Simulation summary

## SiC [P63mc], Cl on C's site at the Si core of the basal 90° Shockley partial, 4H polytype, Burgers vector 1/3⟨1-100⟩, line along ⟨11-20⟩, glide plane (0001), core structure: glide set, with the double-period reconstruction, one defect per 12.3 Å of line
r2SCAN results
remark: this method missed its lab check in Si
defect–dislocation interaction energy at defect charge q = +3, with attraction counted as positive: 1.51 eV
defect–dislocation interaction energy at defect charge q = +2, with attraction counted as positive: 1.53 eV
defect–dislocation interaction energy at defect charge q = +1, with attraction counted as positive: 1.60 eV
defect–dislocation interaction energy at defect charge q = 0, with attraction counted as positive: 1.70 eV
defect–dislocation interaction energy at defect charge q = -1, with attraction counted as positive: 1.85 eV

## interstitial hydrogen near the interface between amorphous Y$_{2}$O$_{3}$ and the underlying amorphous SiO$_{2}$, 3.8 Å into the amorphous Y2O3 from interface 1, bonded to 1 O at charge +2, bonded to 3 Y at charge -1
r2SCAN results
remark: one site in one model; the glass itself may hold the carrier; includes a wider rearrangement of the stack; a charge may be bound only by the small cell; its depth differs with its charge; the same calculation in HSE06 missed its lab check
ε(+2/+1) − E$_{VBM}$, a-Y$_{2}$O$_{3}$: 0.09 eV

## an antiparallel bilayer of HfS2 sliding from AbC AcB to AbC BaC stacking, at +4% biaxial strain, sites lettered from the bottom, anions in capitals
optB86b-vdW results
remark: not checked against measurements; this method probably binds layers somewhat too strongly
interlayer cohesive energy: 19.28 meV/Å²
interlayer sliding barrier: 13.05 meV per unit cell
sliding barrier per area ΔE/A: 1.067 meV/Å²

## SrZrO$_{3}$ (perovskite, 8 f.u.) with 1 La-for-Sr and 1 Na-for-Sr substitutions, lowest arrangement found, stress-free, space group Pm, pseudocubic axes a ≤ b ≤ c
LDA results
remark: not checked against measurements; the cell is polar, so this may be a frozen ferroelectric's response; includes local shifts around the defects
ionic polarization calculated from formal charges: 6.8 μC/cm²

## ordered Hf$_{0.5}$Zr$_{0.5}$O$_{2}$ [Pc], complex of an Al-on-Zr substitution and a La-on-Zr substitution, polar orthorhombic phase, Hf and Zr in alternate (001) planes, charge -1, spin 1/2, about C1 symmetry, nucleus: O with 2 Zr at 2.06 to 2.15 Å and 1 Hf at 2.13 Å, 2.65 Å from the atom with the most spin
PBEsol on HSE06 geometries results
remark: this charge is never the stable one
¹⁷O isotropic hyperfine coupling constant: -4.58 MHz
anisotropic part b of the ¹⁷O hyperfine interaction (A∥ = a$_{iso}$ + 2b): -8.66 MHz
nuclear quadrupole coupling constant of ¹⁷O: 1.16 MHz
Voronoi atomic spin population ρ: 0.055 electrons

## GaN, complex of a Zn-on-Ga substitution and a missing N atom, charge +1, spin 1/2, about Cs symmetry, nucleus: Ga with 4 N at 1.93 to 1.98 Å, 3.08 Å from the atom with the most spin, mean of 2 alike
r²SCAN on HSE06 geometries results
remark: this charge is never the stable one; rough, as it's sensitive to the k-mesh; the isotropic part lacks core polarization; in a test radical the isotropic part was over 25% off the all-electron value
A$_{iso}$(⁶⁹Ga): 33.0 MHz
axial hyperfine coupling constant b of ⁶⁹Ga (with A∥ = a + 2b): 2.01 MHz

## elementary step SiCl(CH$_{3}$)$_{3}$* + * → SiCl(CH$_{3}$)$_{2}$* + CH$_{3}$* on Cu(111)
harmonic transition-state theory on optB88-vdW//rev-vdW-DF2 results
remark: the same calculation in rev-vdW-DF2 missed its lab check on barriers; a lower path, on which other bonds change too, may exist; only an estimate, as no saddle converged
log₁₀ of the forward rate constant k$_{f}$ (s⁻¹) at 200 °C: -5.0
log₁₀ of the forward rate constant k$_{f}$ (s⁻¹) at 300 °C: -2.2
log₁₀ of the forward rate constant k$_{f}$ (s⁻¹) at 400 °C: -0.2
log10 of the reverse rate coefficient in s⁻¹ per surface site at 300 °C, for unit coverages of the reacting species: 3.8
log10 of the reactive uptake coefficient per gas-surface collision at T = 300 °C: -13.3

## Cr adatom on freestanding perfect graphene, biaxially stretched by 2%
r²SCAN+rVV10 results
remark: not checked against measurements; assumes that the spin changes freely
energy barrier for passing through the monolayer from the landing site: 7.64 eV

## gas-phase abstraction Cu(P(CH3)3)Cp + O → Cu(P(CH2)(CH3)2)Cp + OH
ωB97X-D3(BJ) results
entropy of reaction at 298 K and 1 bar: 37.8 J/(mol K)
reaction zero-point energy change ΔE$_{ZPE}$: -14.9 kJ/mol

## slab of Si(111) whose top-layer atoms are each capped with one H, etch step (*Si)GeH2Cl + H(g) → *Si• + GeH3Cl(g) (H• breaking the last Ge-Si back bond, from the Ge side), 1.15 nm² cell
HSE06-D3(BJ)//r²SCAN+rVV10 results
remark: this method missed its lab check on barriers; for an etchant aimed at that atom, though a free one may go elsewhere; no saddle was found; semilocal DFT tends to lower or remove radicals' barriers
overall reaction barrier, taken as the greatest climb from any state to a later one on the energy profile including desorption: 0.37 eV

## an adatom of In on free-standing monolayer 1T-ZrS2
HSE06 results
remark: depends on the cell's size; not checked against measurements
binding energy of the free neutral atom to the sheet (positive if bound): 2.09 eV

## monoclinic ZrO2 [P21/c], Sc on Zr's site next to a vacancy of O, charge +1, on the O site with 3 Zr at 2.05 to 2.16 Å
r2SCAN results
remark: such values missed their lab check, which had only other elements
initial-state chemical shift of the zirconium 3d binding energy for one atom 2.8 Å from the centre of the defect, referenced to the perfect lattice: 0.17 eV
initial-state chemical shift of the zirconium 3d binding energy for one atom 3.3 Å from the centre of the defect, referenced to the perfect lattice: 0.30 eV
initial-state chemical shift of the zirconium 3d binding energy for one atom 3.8 Å from the centre of the defect, referenced to the perfect lattice: 0.29 eV
initial-state chemical shift of the zirconium 3d binding energy for one atom 4.4 Å from the centre of the defect, referenced to the perfect lattice: 0.02 eV
initial-state chemical shift of the zirconium 3d binding energy for one atom 5.3 Å from the centre of the defect, referenced to the perfect lattice: 0.41 eV